Ca6HfS8 [Fm-3m, no. 225], neutral V_{Ca} defect, calculated in a cell of 30 atoms; TASK (remark: doubtful: the moment doesn't fit the electron count, so bands are partly filled on this k-mesh); total spin moment per cell 1.346 Bohr magnetons; largest on-site spin moment 0.124 Bohr magnetons
α-MoO3, Au_{Mo} defect, doped with 25% gold; r2SCAN+SOC (remark: doubtful: the moment doesn't fit the electron count, so bands are partly filled on this k-mesh); total spin moment per cell 1.34 Bohr magnetons; largest on-site spin moment 0.754 Bohr magnetons; largest absolute orbital contribution to an atom's magnetic moment 0.030 Bohr magnetons
Y3Sc5N8 [Pm], neutral Sc vacancy (site 1 of 5), 32-atom cell; r2SCAN meta-GGA (remark: doubtful: the moment doesn't fit the electron count, so bands are partly filled on this k-mesh); total spin moment per cell 2.812 Bohr magnetons; largest on-site spin moment 0.473 Bohr magnetons
Mg2InVO6 [R3, no. 146], neutral v_{V} defect, calculated in a cell of 40 atoms; r2SCAN+SOC; total spin moment per cell 5 Bohr magnetons; largest on-site spin moment 0.657 Bohr magnetons; largest absolute orbital contribution to an atom's magnetic moment 0.003 Bohr magnetons
dolomite-type BaB2SnO6, In_{Sn} defect, sublattice concentration 1/4; mTASK; total spin moment per cell 1 Bohr magnetons; largest on-site spin moment 0.093 Bohr magnetons
Cs2PbCl2At2 [I4/mmm, no. 139], neutral V_{Pb} defect, calculated in a cell of 35 atoms; r2SCANh (remark: doubtful); total spin moment per cell 2 Bohr magnetons
ordered Ga0.5Al0.5P0.75As0.25 [P3m1, no. 156], neutral V_{Al} defect (next to 4 P), calculated in a cell of 32 atoms; PBEsol+SOC (remark: doubtful: the moment doesn't fit the electron count, so bands are partly filled on this k-mesh); total spin moment per cell 1.101 Bohr magnetons; largest on-site spin moment 0.230 Bohr magnetons; largest absolute orbital contribution to an atom's magnetic moment 0.004 Bohr magnetons
Mg2FePd9 [P4/mmm], neutral Mg-on-Pd antisite (site 3 of 4), 48-atom cell; r2SCAN meta-GGA (remark: doubtful); total spin moment per cell 18.13 Bohr magnetons
wolframite-type NiMoO4, Cu_{Ni} defect, sublattice concentration 1/4; r2SCAN+rVV10 (remark: not the ground state); total spin moment per cell 7 Bohr magnetons; largest on-site spin moment 1.643 Bohr magnetons
wolframite-type ScTaO4, Ag_{Sc} defect, sublattice concentration 1/4; r2SCAN meta-GGA; total spin moment per cell 2 Bohr magnetons; largest on-site spin moment 0.811 Bohr magnetons
I [P2/c, no. 13], neutral V_{I} defect (site 2 of 2), calculated in a cell of 32 atoms; PBEsol+D3; total spin moment per cell 0.997 Bohr magnetons; largest on-site spin moment 0.115 Bohr magnetons
SnSSe [P6_3mc, no. 186], Ga_{Sn} defect, sublattice concentration 1/8; r2SCAN+rVV10 (remark: doubtful: the moment doesn't fit the electron count, so bands are partly filled on this k-mesh); total spin moment per cell 0.779 Bohr magnetons; largest on-site spin moment 0.191 Bohr magnetons
Ga4NP2As [P-4m2, no. 115], Si_{As} defect, sublattice concentration 1/4; r2SCAN+D4 (remark: doubtful); total spin moment per cell 0.333 Bohr magnetons; largest on-site spin moment 0.077 Bohr magnetons
MgMnPd14 [P4/mmm, no. 123], neutral V_{Pd} defect (site 4 of 5), calculated in a cell of 32 atoms; r2SCAN meta-GGA (remark: doubtful); total spin moment per cell 13.88 Bohr magnetons
ordered Mg0.5Cd0.5S0.75Se0.25 [Cm, no. 8], neutral V_{Mg} defect (next to 4 S), calculated in a cell of 32 atoms; AM05 (remark: doubtful: the moment doesn't fit the electron count, so bands are partly filled on this k-mesh); total spin moment per cell 1.674 Bohr magnetons; largest on-site spin moment 0.293 Bohr magnetons
CoPt7 [Fm-3m, no. 225], Ir_{Co} defect, sublattice concentration 1/4; DFT (PBEsol) (remark: doubtful); total spin moment per cell 11.14 Bohr magnetons
Rb5SrK2Zn4Ge4 [Cm, no. 8], pair in the far arrangement; DFT (PBEsol) (remark: doubtful); total spin moment per cell 0.249 Bohr magnetons; largest on-site spin moment 0.007 Bohr magnetons
Li2TiF6 [P4_2/mnm, no. 136], O_{F} defect (site 1 of 2), doped with 8.33% oxygen; r2SCAN meta-GGA; total spin moment per cell 1 Bohr magnetons; largest on-site spin moment 0.747 Bohr magnetons
Rb2KTlBr4 [P2/m, no. 10], Te_{Br} defect (next to 2 K, 3 Rb and 1 Tl), sublattice concentration 1/16; r2SCAN meta-GGA; total spin moment per cell 1 Bohr magnetons; largest on-site spin moment 0.458 Bohr magnetons
Al6C3N2 [R-3m], Nb substituting for Al (next to 1 N), 1 in 24; mBEEF; total spin moment per cell 1.909 Bohr magnetons; largest on-site spin moment 1.068 Bohr magnetons
Y3Sc2In3N8 [C2/m, no. 12], neutral V_{In} defect (site 1 of 2), calculated in a cell of 32 atoms; vdW-DF-C09 (remark: doubtful: the moment doesn't fit the electron count, so bands are partly filled on this k-mesh); total spin moment per cell 2.014 Bohr magnetons; largest on-site spin moment 0.312 Bohr magnetons
GdTaO4 [P2/c, no. 13], Co_{Ta} defect, sublattice concentration 1/4; r2SCAN meta-GGA; total spin moment per cell 30 Bohr magnetons; largest on-site spin moment 6.752 Bohr magnetons
Cu3AsS4 [Pmn21], Fe substituting for Cu (site 1 of 2), 1 in 12; r2SCAN meta-GGA (remark: doubtful: the moment doesn't fit the electron count, so bands are partly filled on this k-mesh); total spin moment per cell 3.137 Bohr magnetons; largest on-site spin moment 3.178 Bohr magnetons
Hf3Cr2C2N3 [R3m, no. 160], S_{N} defect (site 1 of 3), sublattice concentration 1/12; HISS (remark: doubtful); total spin moment per cell 21.69 Bohr magnetons